r²SCAN+rVV10 gives interstitial zinc (Zn_{i}) in zinc-blende InP (remark: this charge state isn't settled) a shortest Zn–P separation, defect charge +1 of 2.49 Å.